Relaxed structures from a DFT study of an adlayer of Cp on Si/Ti-terminated C54-TiSi2(131) (axes a < b < c)

They can include metastable forms and reference structures, such as a clean host or a free molecule. Learned potentials proposed many of the starting structures, and made any amorphous part.

A slab (C5H5Si80Ti40), relaxed in rev-vdW-DF2 with the first 60 atoms held:
130
Lattice="15.1954 0 0 -5.8496 12.1247 0 0 0 27.5" pbc="T T F"
Si 11.738 0.119 6.04
Si 14.413 0.924 6
Ti 1.853 1.734 6.02
Si 4.489 2.544 6.04
Si 7.165 3.349 6
Ti 9.801 4.159 6.02
Si 12.437 4.969 6.04
Si -0.084 5.774 6
Ti 2.553 6.584 6.02
Si 5.189 7.394 6.04
Si 7.864 8.199 6
Ti 10.5 9.009 6.02
Si -2.059 9.819 6.04
Si 0.616 10.623 6
Ti 3.252 11.434 6.02
Si 3.791 0.17 6.575
Ti 6.427 0.98 6.595
Si 9.063 1.79 6.615
Si 11.738 2.595 6.575
Ti -0.821 3.405 6.595
Si 1.815 4.215 6.615
Si 4.49 5.019 6.575
Ti 7.126 5.83 6.595
Si 9.763 6.64 6.615
Si -2.758 7.444 6.575
Ti -0.122 8.255 6.595
Si 2.514 9.065 6.615
Si 5.189 9.869 6.575
Ti 7.826 10.679 6.595
Si -4.734 11.49 6.615
Si 10.264 0.332 8.302
Ti 12.9 1.142 8.322
Si 0.341 1.952 8.342
Si 3.016 2.757 8.302
Ti 5.652 3.567 8.322
Si 8.288 4.377 8.342
Si 10.963 5.181 8.302
Ti -1.596 5.992 8.322
Si 1.04 6.802 8.342
Si 3.715 7.606 8.302
Ti 6.351 8.417 8.322
Si 8.988 9.227 8.342
Si -3.533 10.031 8.302
Ti -0.897 10.842 8.322
Si 1.74 11.652 8.342
Ti 2.279 0.388 8.898
Si 4.915 1.198 8.918
Si 7.59 2.002 8.878
Ti 10.226 2.812 8.898
Si 12.862 3.623 8.918
Si 0.342 4.427 8.878
Ti 2.978 5.237 8.898
Si 5.614 6.048 8.918
Si 8.289 6.852 8.878
Ti 10.925 7.662 8.898
Si -1.634 8.473 8.918
Si 1.041 9.277 8.878
Ti 3.677 10.087 8.898
Si 6.313 10.898 8.918
Si 8.988 11.702 8.878
Si 14.054 2.159 10.642
Si 6.808 4.587 10.625
Si -0.44 7.012 10.625
Si 7.496 9.424 10.624
Si 0.254 11.853 10.624
Ti 8.725 0.554 10.677
Si 11.369 1.385 10.682
Ti 1.481 2.983 10.681
Si 4.106 3.797 10.7
Ti 9.428 5.405 10.675
Si 12.073 6.232 10.679
Ti 2.176 7.824 10.68
Si 4.814 8.649 10.679
Ti 10.116 10.255 10.671
Si -2.439 11.08 10.699
Si 3.437 1.436 11.22
Ti 6.099 2.209 11.158
Si 11.403 3.877 11.175
Ti -1.168 4.639 11.204
Si 4.149 6.29 11.175
Ti 6.774 7.057 11.206
Si -3.107 8.728 11.188
Ti -0.483 9.491 11.232
Si 4.849 11.145 11.17
Ti 7.466 11.897 11.168
Si 0.75 0.613 11.281
Si 8.682 3.043 11.262
Si 1.431 5.454 11.285
Si 9.37 7.889 11.271
Si 2.118 10.313 11.279
Si 10.013 1.571 12.898
Ti 12.514 2.395 12.885
Si 2.764 3.971 12.944
Ti 5.281 4.809 12.877
Si 10.712 6.416 12.894
Ti -1.971 7.242 12.887
Si 3.461 8.846 12.9
Ti 5.971 9.66 12.881
Si -3.822 11.284 12.931
Ti -1.251 12.073 12.899
Si 7.167 0.747 12.963
Si -0.079 3.174 12.979
Si 7.883 5.589 12.961
Si 0.631 8.013 12.971
Si 8.569 10.451 12.986
Si 14.414 0.763 13.377
Si 4.724 2.397 13.437
Ti 9.907 4.074 13.442
Ti 2.659 6.493 13.44
Ti 10.583 8.92 13.443
Ti 3.357 11.352 13.441
Si 7.242 3.205 13.47
Si 12.603 4.83 13.528
Si -0.012 5.646 13.5
Si 5.324 7.248 13.513
Si 7.927 8.063 13.471
Si -1.981 9.687 13.528
Si 0.708 10.495 13.493
Si 6.049 12.102 13.517
Ti 1.883 1.644 13.782
C 1.088 2.572 15.833
C 2.51 2.648 15.839
C 1.919 0.424 15.868
H 4.065 1.037 15.949
C 0.726 1.197 15.864
C 3.018 1.319 15.879
H 0.403 3.415 15.876
H 3.103 3.558 15.884
H -3.869 11.466 15.924
H -0.282 0.805 15.966

A slab (C5H5Si80Ti40), relaxed in rev-vdW-DF2 with the first 60 atoms held:
130
Lattice="15.1954 0 0 -5.8496 12.1247 0 0 0 27.5" pbc="T T F"
Si 11.738 0.119 6.04
Si 14.413 0.924 6
Ti 1.853 1.734 6.02
Si 4.489 2.544 6.04
Si 7.165 3.349 6
Ti 9.801 4.159 6.02
Si 12.437 4.969 6.04
Si -0.084 5.774 6
Ti 2.553 6.584 6.02
Si 5.189 7.394 6.04
Si 7.864 8.199 6
Ti 10.5 9.009 6.02
Si -2.059 9.819 6.04
Si 0.616 10.623 6
Ti 3.252 11.434 6.02
Si 3.791 0.17 6.575
Ti 6.427 0.98 6.595
Si 9.063 1.79 6.615
Si 11.738 2.595 6.575
Ti -0.821 3.405 6.595
Si 1.815 4.215 6.615
Si 4.49 5.019 6.575
Ti 7.126 5.83 6.595
Si 9.763 6.64 6.615
Si -2.758 7.444 6.575
Ti -0.122 8.255 6.595
Si 2.514 9.065 6.615
Si 5.189 9.869 6.575
Ti 7.826 10.679 6.595
Si -4.734 11.49 6.615
Si 10.264 0.332 8.302
Ti 12.9 1.142 8.322
Si 0.341 1.952 8.342
Si 3.016 2.757 8.302
Ti 5.652 3.567 8.322
Si 8.288 4.377 8.342
Si 10.963 5.181 8.302
Ti -1.596 5.992 8.322
Si 1.04 6.802 8.342
Si 3.715 7.606 8.302
Ti 6.351 8.417 8.322
Si 8.988 9.227 8.342
Si -3.533 10.031 8.302
Ti -0.897 10.842 8.322
Si 1.74 11.652 8.342
Ti 2.279 0.388 8.898
Si 4.915 1.198 8.918
Si 7.59 2.002 8.878
Ti 10.226 2.812 8.898
Si 12.862 3.623 8.918
Si 0.342 4.427 8.878
Ti 2.978 5.237 8.898
Si 5.614 6.048 8.918
Si 8.289 6.852 8.878
Ti 10.925 7.662 8.898
Si -1.634 8.473 8.918
Si 1.041 9.277 8.878
Ti 3.677 10.087 8.898
Si 6.313 10.898 8.918
Si 8.988 11.702 8.878
Si 14.056 2.162 10.625
Si 6.797 4.574 10.624
Si -0.445 7.003 10.623
Si 7.506 9.434 10.642
Si 0.259 11.861 10.626
Ti 8.728 0.555 10.675
Si 11.374 1.381 10.679
Ti 1.477 2.974 10.68
Si 4.116 3.799 10.679
Ti 9.417 5.405 10.671
Si 12.057 6.229 10.699
Ti 2.176 7.828 10.676
Si 4.82 8.66 10.682
Ti 10.128 10.258 10.68
Si -2.443 11.072 10.7
Si 3.45 1.44 11.175
Ti 6.075 2.207 11.206
Si 11.389 3.878 11.188
Ti -1.182 4.641 11.231
Si 4.15 6.295 11.17
Ti 6.767 7.047 11.169
Si -3.113 8.71 11.217
Ti -0.451 9.483 11.159
Si 4.854 11.152 11.176
Ti 7.479 11.914 11.204
Si 0.731 0.605 11.285
Si 8.671 3.039 11.271
Si 1.419 5.463 11.279
Si 9.398 7.887 11.281
Si 2.133 10.317 11.263
Si 10.012 1.566 12.894
Ti 12.525 2.391 12.887
Si 2.762 3.996 12.9
Ti 5.272 4.81 12.881
Si 10.675 6.435 12.934
Ti -1.95 7.222 12.897
Si 3.464 8.845 12.899
Ti 5.966 9.669 12.886
Si -3.787 11.249 12.944
Ti -1.269 12.084 12.878
Si 7.183 0.739 12.961
Si -0.069 3.163 12.97
Si 7.87 5.6 12.985
Si 0.621 8.021 12.962
Si 8.568 10.448 12.978
Ti 1.959 1.644 13.44
Ti 9.884 4.07 13.443
Ti 2.658 6.502 13.441
Si 7.866 8.037 13.377
Si -1.836 9.674 13.433
Ti 3.358 11.348 13.443
Si 14.485 0.795 13.501
Si 4.625 2.398 13.514
Si 7.228 3.213 13.471
Si 12.516 4.836 13.527
Si 0.008 5.645 13.493
Si 5.349 7.252 13.517
Si 0.69 10.479 13.471
Si 6.053 12.104 13.528
Ti 10.532 8.922 13.783
C 9.678 9.813 15.824
C -4.101 9.967 15.84
H 10.748 6.636 15.934
C 10.626 7.714 15.871
C 9.393 8.421 15.857
C -3.521 8.669 15.89
H 8.948 10.618 15.863
H -3.559 10.908 15.887
H 8.407 7.973 15.956
H -2.462 8.445 15.972

A slab (C5H5Si80Ti40), relaxed in rev-vdW-DF2 with the first 60 atoms held:
130
Lattice="15.1954 0 0 -5.8496 12.1247 0 0 0 27.5" pbc="T T F"
Si 11.738 0.119 6.04
Si 14.413 0.924 6
Ti 1.853 1.734 6.02
Si 4.489 2.544 6.04
Si 7.165 3.349 6
Ti 9.801 4.159 6.02
Si 12.437 4.969 6.04
Si -0.084 5.774 6
Ti 2.553 6.584 6.02
Si 5.189 7.394 6.04
Si 7.864 8.199 6
Ti 10.5 9.009 6.02
Si -2.059 9.819 6.04
Si 0.616 10.623 6
Ti 3.252 11.434 6.02
Si 3.791 0.17 6.575
Ti 6.427 0.98 6.595
Si 9.063 1.79 6.615
Si 11.738 2.595 6.575
Ti -0.821 3.405 6.595
Si 1.815 4.215 6.615
Si 4.49 5.019 6.575
Ti 7.126 5.83 6.595
Si 9.763 6.64 6.615
Si -2.758 7.444 6.575
Ti -0.122 8.255 6.595
Si 2.514 9.065 6.615
Si 5.189 9.869 6.575
Ti 7.826 10.679 6.595
Si -4.734 11.49 6.615
Si 10.264 0.332 8.302
Ti 12.9 1.142 8.322
Si 0.341 1.952 8.342
Si 3.016 2.757 8.302
Ti 5.652 3.567 8.322
Si 8.288 4.377 8.342
Si 10.963 5.181 8.302
Ti -1.596 5.992 8.322
Si 1.04 6.802 8.342
Si 3.715 7.606 8.302
Ti 6.351 8.417 8.322
Si 8.988 9.227 8.342
Si -3.533 10.031 8.302
Ti -0.897 10.842 8.322
Si 1.74 11.652 8.342
Ti 2.279 0.388 8.898
Si 4.915 1.198 8.918
Si 7.59 2.002 8.878
Ti 10.226 2.812 8.898
Si 12.862 3.623 8.918
Si 0.342 4.427 8.878
Ti 2.978 5.237 8.898
Si 5.614 6.048 8.918
Si 8.289 6.852 8.878
Ti 10.925 7.662 8.898
Si -1.634 8.473 8.918
Si 1.041 9.277 8.878
Ti 3.677 10.087 8.898
Si 6.313 10.898 8.918
Si 8.988 11.702 8.878
Si 14.051 2.153 10.623
Si 6.807 4.584 10.642
Si -0.441 7.012 10.626
Si 7.507 9.437 10.625
Si 0.248 11.849 10.624
Ti 8.717 0.555 10.672
Si 11.357 1.379 10.699
Ti 1.477 2.979 10.677
Si 4.121 3.81 10.682
Ti 9.429 5.408 10.68
Si 12.053 6.222 10.7
Ti 2.179 7.83 10.675
Si 4.825 8.656 10.679
Ti 10.124 10.25 10.68
Si -2.433 11.074 10.679
Si 3.451 1.445 11.17
Ti 6.068 2.198 11.169
Si 11.384 3.86 11.216
Ti -1.15 4.634 11.159
Si 4.155 6.302 11.176
Ti 6.78 7.064 11.204
Si -3.099 8.716 11.175
Ti -0.474 9.482 11.206
Si 4.84 11.153 11.188
Ti 7.465 11.916 11.231
Si 0.72 0.613 11.279
Si 8.699 3.038 11.281
Si 1.434 5.467 11.263
Si 9.377 7.88 11.284
Si 2.122 10.314 11.271
Si 9.975 1.587 12.936
Ti 12.546 2.373 12.896
Si 2.764 3.996 12.899
Ti 5.267 4.819 12.886
Si 10.709 6.4 12.942
Ti -1.968 7.234 12.877
Si 3.464 8.841 12.895
Ti 5.977 9.666 12.887
Si -3.787 11.271 12.899
Ti -1.277 12.085 12.881
Si 7.171 0.75 12.986
Si -0.079 3.171 12.962
Si 7.869 5.598 12.977
Si 0.634 8.014 12.962
Si 8.578 10.438 12.97
Ti 1.959 1.653 13.441
Si 7.166 3.187 13.378
Si 12.661 4.825 13.432
Ti 2.659 6.499 13.443
Ti 10.606 8.92 13.44
Ti 3.335 11.345 13.443
Si 14.504 0.795 13.493
Si 4.649 2.402 13.516
Si -0.01 5.629 13.472
Si 5.354 7.254 13.528
Si 7.936 8.07 13.501
Si -1.924 9.673 13.514
Si 0.679 10.488 13.471
Si 5.968 12.111 13.526
Ti 9.835 4.076 13.784
C 8.963 4.959 15.82
C 10.376 5.141 15.839
H 10.095 1.804 15.943
C 9.951 2.879 15.875
C 8.704 3.561 15.857
C 10.98 3.854 15.894
H 8.218 5.749 15.857
H 10.9 6.091 15.884
H 7.728 3.094 15.956
H 12.044 3.651 15.981

A slab (C5H5Si80Ti40), relaxed in rev-vdW-DF2 with the first 60 atoms held:
130
Lattice="15.1954 0 0 -5.8496 12.1247 0 0 0 27.5" pbc="T T F"
Si 11.738 0.119 6.04
Si 14.413 0.924 6
Ti 1.853 1.734 6.02
Si 4.489 2.544 6.04
Si 7.165 3.349 6
Ti 9.801 4.159 6.02
Si 12.437 4.969 6.04
Si -0.084 5.774 6
Ti 2.553 6.584 6.02
Si 5.189 7.394 6.04
Si 7.864 8.199 6
Ti 10.5 9.009 6.02
Si -2.059 9.819 6.04
Si 0.616 10.623 6
Ti 3.252 11.434 6.02
Si 3.791 0.17 6.575
Ti 6.427 0.98 6.595
Si 9.063 1.79 6.615
Si 11.738 2.595 6.575
Ti -0.821 3.405 6.595
Si 1.815 4.215 6.615
Si 4.49 5.019 6.575
Ti 7.126 5.83 6.595
Si 9.763 6.64 6.615
Si -2.758 7.444 6.575
Ti -0.122 8.255 6.595
Si 2.514 9.065 6.615
Si 5.189 9.869 6.575
Ti 7.826 10.679 6.595
Si -4.734 11.49 6.615
Si 10.264 0.332 8.302
Ti 12.9 1.142 8.322
Si 0.341 1.952 8.342
Si 3.016 2.757 8.302
Ti 5.652 3.567 8.322
Si 8.288 4.377 8.342
Si 10.963 5.181 8.302
Ti -1.596 5.992 8.322
Si 1.04 6.802 8.342
Si 3.715 7.606 8.302
Ti 6.351 8.417 8.322
Si 8.988 9.227 8.342
Si -3.533 10.031 8.302
Ti -0.897 10.842 8.322
Si 1.74 11.652 8.342
Ti 2.279 0.388 8.898
Si 4.915 1.198 8.918
Si 7.59 2.002 8.878
Ti 10.226 2.812 8.898
Si 12.862 3.623 8.918
Si 0.342 4.427 8.878
Ti 2.978 5.237 8.898
Si 5.614 6.048 8.918
Si 8.289 6.852 8.878
Ti 10.925 7.662 8.898
Si -1.634 8.473 8.918
Si 1.041 9.277 8.878
Ti 3.677 10.087 8.898
Si 6.313 10.898 8.918
Si 8.988 11.702 8.878
Si 14.055 2.159 10.642
Si 6.808 4.587 10.626
Si -0.44 7.012 10.625
Si 7.496 9.424 10.624
Si 0.254 11.853 10.624
Ti 8.725 0.554 10.677
Si 11.369 1.385 10.682
Ti 1.481 2.983 10.681
Si 4.106 3.797 10.7
Ti 9.428 5.405 10.675
Si 12.073 6.231 10.679
Ti 2.176 7.824 10.68
Si 4.815 8.649 10.679
Ti 10.116 10.255 10.672
Si -2.439 11.079 10.699
Si 3.436 1.436 11.218
Ti 6.098 2.209 11.159
Si 11.403 3.877 11.175
Ti -1.168 4.639 11.204
Si 4.149 6.29 11.175
Ti 6.774 7.057 11.206
Si -3.107 8.728 11.188
Ti -0.483 9.491 11.231
Si 4.849 11.145 11.17
Ti 7.466 11.898 11.169
Si 0.751 0.613 11.281
Si 8.682 3.042 11.262
Si 1.43 5.455 11.285
Si 9.37 7.889 11.271
Si 2.118 10.313 11.279
Si 10.013 1.571 12.899
Ti 12.514 2.394 12.886
Si 2.763 3.973 12.943
Ti 5.28 4.809 12.877
Si 10.712 6.416 12.894
Ti -1.971 7.242 12.887
Si 3.461 8.846 12.9
Ti 5.971 9.66 12.881
Si -3.822 11.286 12.934
Ti -1.25 12.073 12.897
Si 7.169 0.746 12.962
Si -0.08 3.174 12.979
Si 7.882 5.589 12.961
Si 0.631 8.013 12.97
Si 8.569 10.45 12.986
Si 14.415 0.762 13.377
Si 4.718 2.399 13.435
Ti 9.907 4.074 13.443
Ti 2.659 6.494 13.44
Ti 10.583 8.92 13.443
Ti 3.358 11.352 13.441
Si 7.24 3.205 13.471
Si 12.602 4.829 13.528
Si -0.012 5.646 13.501
Si 5.324 7.248 13.513
Si 7.927 8.063 13.471
Si -1.98 9.687 13.527
Si 0.707 10.495 13.493
Si 6.048 12.102 13.517
Ti 1.884 1.647 13.783
C 1.049 2.553 15.828
C 2.468 2.681 15.84
C 1.959 0.437 15.872
C 0.738 1.166 15.861
C 3.024 1.372 15.888
H 0.334 3.37 15.868
H 3.027 3.611 15.886
H -3.789 11.481 15.933
H -0.255 0.736 15.962
H 4.08 1.129 15.966

A slab (C10H10Si80Ti40), relaxed in rev-vdW-DF2 with the first 60 atoms held:
140
Lattice="15.1954 0 0 -5.8496 12.1247 0 0 0 27.5" pbc="T T F"
Si 11.738 0.119 6.04
Si 14.413 0.924 6
Ti 1.853 1.734 6.02
Si 4.489 2.544 6.04
Si 7.165 3.349 6
Ti 9.801 4.159 6.02
Si 12.437 4.969 6.04
Si -0.084 5.774 6
Ti 2.553 6.584 6.02
Si 5.189 7.394 6.04
Si 7.864 8.199 6
Ti 10.5 9.009 6.02
Si -2.059 9.819 6.04
Si 0.616 10.623 6
Ti 3.252 11.434 6.02
Si 3.791 0.17 6.575
Ti 6.427 0.98 6.595
Si 9.063 1.79 6.615
Si 11.738 2.595 6.575
Ti -0.821 3.405 6.595
Si 1.815 4.215 6.615
Si 4.49 5.019 6.575
Ti 7.126 5.83 6.595
Si 9.763 6.64 6.615
Si -2.758 7.444 6.575
Ti -0.122 8.255 6.595
Si 2.514 9.065 6.615
Si 5.189 9.869 6.575
Ti 7.826 10.679 6.595
Si -4.734 11.49 6.615
Si 10.264 0.332 8.302
Ti 12.9 1.142 8.322
Si 0.341 1.952 8.342
Si 3.016 2.757 8.302
Ti 5.652 3.567 8.322
Si 8.288 4.377 8.342
Si 10.963 5.181 8.302
Ti -1.596 5.992 8.322
Si 1.04 6.802 8.342
Si 3.715 7.606 8.302
Ti 6.351 8.417 8.322
Si 8.988 9.227 8.342
Si -3.533 10.031 8.302
Ti -0.897 10.842 8.322
Si 1.74 11.652 8.342
Ti 2.279 0.388 8.898
Si 4.915 1.198 8.918
Si 7.59 2.002 8.878
Ti 10.226 2.812 8.898
Si 12.862 3.623 8.918
Si 0.342 4.427 8.878
Ti 2.978 5.237 8.898
Si 5.614 6.048 8.918
Si 8.289 6.852 8.878
Ti 10.925 7.662 8.898
Si -1.634 8.473 8.918
Si 1.041 9.277 8.878
Ti 3.677 10.087 8.898
Si 6.313 10.898 8.918
Si 8.988 11.702 8.878
Si 14.059 2.155 10.641
Si 6.815 4.587 10.642
Si -0.433 7.018 10.624
Si 7.505 9.427 10.622
Si 0.254 11.845 10.62
Ti 8.72 0.557 10.668
Si 11.36 1.387 10.701
Ti 1.482 2.986 10.677
Si 4.106 3.802 10.699
Ti 9.433 5.411 10.676
Si 12.059 6.225 10.698
Ti 2.182 7.828 10.675
Si 4.821 8.651 10.676
Ti 10.116 10.254 10.675
Si -2.447 11.073 10.698
Ti 6.09 2.197 11.129
Si 3.436 1.431 11.2
Si 11.39 3.87 11.218
Ti -1.143 4.64 11.155
Si 4.156 6.295 11.169
Ti 6.781 7.061 11.201
Si -3.108 8.722 11.182
Ti -0.481 9.49 11.228
Si 4.842 11.152 11.176
Ti 7.46 11.902 11.187
Si 0.753 0.613 11.286
Si 8.711 3.04 11.272
Si 1.441 5.46 11.271
Si 9.381 7.878 11.282
Si 2.122 10.313 11.275
Si 9.985 1.584 12.928
Ti 12.539 2.382 12.896
Si 2.765 3.979 12.933
Ti 5.271 4.816 12.874
Si 10.721 6.392 12.938
Ti -1.964 7.239 12.875
Si 3.47 8.843 12.891
Ti 5.974 9.666 12.877
Si -3.818 11.291 12.945
Ti -1.251 12.071 12.885
Si 7.17 0.756 12.985
Si -0.089 3.179 12.974
Si 7.876 5.598 12.971
Si 0.64 8.016 12.966
Si 8.573 10.447 12.989
Si 14.423 0.757 13.386
Si 4.711 2.401 13.419
Si 7.176 3.184 13.365
Ti 2.667 6.496 13.433
Ti 10.59 8.916 13.434
Ti 3.347 11.347 13.437
Si 12.706 4.822 13.452
Si 0.003 5.641 13.485
Si 5.354 7.25 13.523
Si 7.927 8.071 13.489
Si -1.981 9.684 13.518
Si 0.701 10.498 13.482
Si 6.001 12.112 13.525
Ti 1.904 1.665 13.786
Ti 9.833 4.072 13.777
C 0.942 2.48 15.809
C 2.326 2.811 15.836
H 0.117 3.188 15.833
C 8.978 4.97 15.817
C 10.395 5.118 15.835
H -0.088 0.492 15.947
C 2.145 0.517 15.888
C 0.832 1.062 15.856
C 3.063 1.598 15.908
H 10.034 1.788 15.931
C 9.917 2.866 15.87
H 7.699 3.135 15.945
C 8.687 3.578 15.85
H 2.746 3.813 15.874
C 10.968 3.817 15.888
H 8.251 5.777 15.852
H 10.941 6.056 15.88
H 4.141 1.51 16.008
H 12.027 3.588 15.969
H -3.448 11.588 15.967

A slab (C10H10Si80Ti40), relaxed in rev-vdW-DF2 with the first 60 atoms held:
140
Lattice="15.1954 0 0 -5.8496 12.1247 0 0 0 27.5" pbc="T T F"
Si 11.738 0.119 6.04
Si 14.413 0.924 6
Ti 1.853 1.734 6.02
Si 4.489 2.544 6.04
Si 7.165 3.349 6
Ti 9.801 4.159 6.02
Si 12.437 4.969 6.04
Si -0.084 5.774 6
Ti 2.553 6.584 6.02
Si 5.189 7.394 6.04
Si 7.864 8.199 6
Ti 10.5 9.009 6.02
Si -2.059 9.819 6.04
Si 0.616 10.623 6
Ti 3.252 11.434 6.02
Si 3.791 0.17 6.575
Ti 6.427 0.98 6.595
Si 9.063 1.79 6.615
Si 11.738 2.595 6.575
Ti -0.821 3.405 6.595
Si 1.815 4.215 6.615
Si 4.49 5.019 6.575
Ti 7.126 5.83 6.595
Si 9.763 6.64 6.615
Si -2.758 7.444 6.575
Ti -0.122 8.255 6.595
Si 2.514 9.065 6.615
Si 5.189 9.869 6.575
Ti 7.826 10.679 6.595
Si -4.734 11.49 6.615
Si 10.264 0.332 8.302
Ti 12.9 1.142 8.322
Si 0.341 1.952 8.342
Si 3.016 2.757 8.302
Ti 5.652 3.567 8.322
Si 8.288 4.377 8.342
Si 10.963 5.181 8.302
Ti -1.596 5.992 8.322
Si 1.04 6.802 8.342
Si 3.715 7.606 8.302
Ti 6.351 8.417 8.322
Si 8.988 9.227 8.342
Si -3.533 10.031 8.302
Ti -0.897 10.842 8.322
Si 1.74 11.652 8.342
Ti 2.279 0.388 8.898
Si 4.915 1.198 8.918
Si 7.59 2.002 8.878
Ti 10.226 2.812 8.898
Si 12.862 3.623 8.918
Si 0.342 4.427 8.878
Ti 2.978 5.237 8.898
Si 5.614 6.048 8.918
Si 8.289 6.852 8.878
Ti 10.925 7.662 8.898
Si -1.634 8.473 8.918
Si 1.041 9.277 8.878
Ti 3.677 10.087 8.898
Si 6.313 10.898 8.918
Si 8.988 11.702 8.878
Si 14.058 2.156 10.642
Si 6.815 4.587 10.641
Si -0.432 7.018 10.625
Si 7.505 9.427 10.622
Si 0.254 11.845 10.621
Ti 8.72 0.557 10.668
Si 11.36 1.387 10.7
Ti 1.481 2.985 10.678
Si 4.106 3.802 10.7
Ti 9.434 5.411 10.675
Si 12.059 6.226 10.698
Ti 2.182 7.828 10.675
Si 4.82 8.651 10.676
Ti 10.116 10.253 10.673
Si -2.446 11.074 10.698
Ti 6.091 2.197 11.128
Si 3.436 1.432 11.205
Si 11.391 3.871 11.217
Ti -1.143 4.641 11.154
Si 4.156 6.295 11.169
Ti 6.781 7.062 11.2
Si -3.108 8.722 11.182
Ti -0.481 9.49 11.23
Si 4.842 11.152 11.176
Ti 7.46 11.902 11.186
Si 0.752 0.612 11.284
Si 8.711 3.04 11.271
Si 1.443 5.459 11.271
Si 9.381 7.878 11.282
Si 2.123 10.313 11.275
Si 9.986 1.583 12.926
Ti 12.538 2.384 12.896
Si 2.767 3.973 12.936
Ti 5.273 4.814 12.874
Si 10.72 6.391 12.936
Ti -1.964 7.24 12.875
Si 3.47 8.842 12.892
Ti 5.974 9.666 12.877
Si -3.818 11.287 12.938
Ti -1.251 12.071 12.887
Si 7.167 0.756 12.986
Si -0.092 3.183 12.978
Si 7.876 5.6 12.97
Si 0.642 8.017 12.967
Si 8.573 10.448 12.99
Si 14.426 0.76 13.381
Si 4.724 2.397 13.428
Si 7.183 3.186 13.36
Ti 2.667 6.493 13.434
Ti 10.589 8.914 13.434
Ti 3.347 11.347 13.437
Si 12.709 4.822 13.453
Si 0.003 5.645 13.482
Si 5.355 7.248 13.522
Si 7.926 8.071 13.489
Si -1.983 9.685 13.521
Si 0.702 10.499 13.482
Si 6.003 12.112 13.527
Ti 1.891 1.654 13.783
Ti 9.832 4.072 13.775
C 1.036 2.548 15.823
C 2.451 2.713 15.836
C 8.687 3.575 15.848
C 8.975 4.967 15.815
C 10.391 5.119 15.833
C 1.999 0.457 15.876
C 0.761 1.154 15.861
C 3.04 1.419 15.889
H 10.039 1.788 15.929
C 9.919 2.866 15.868
H 7.7 3.129 15.943
H 0.302 3.349 15.856
H 2.987 3.658 15.876
C 10.968 3.819 15.887
H 8.246 5.772 15.851
H 10.935 6.058 15.879
H -3.72 11.504 15.941
H -0.22 0.698 15.962
H 4.101 1.202 15.969
H 12.027 3.593 15.968
